Simulation summary

## L12 Pt3Al, Ga atom occupying a Pt lattice site (Ga_Pt), sublattice concentration 1/24
r2SCAN+rVV10 results
density of states within about 0.4 eV of the Fermi level: 0.449 states/eV per atom

## NiTa2S6, neutral Ta vacancy in a sheet, 27-atom cell
AM05 results
remark: doubtful
work function: 5.09 eV

## Y2RhAl4Ge2 (space group I4/mmm, #139), (001) face, 9.8-Å-thick slab
mTASK results
work function: 1.43 eV

## Fr5HF4 (space group I4/m, #87)
PET-MAD-S 1.6 (machine-learned potential) results
formation energy: -2.17 eV/atom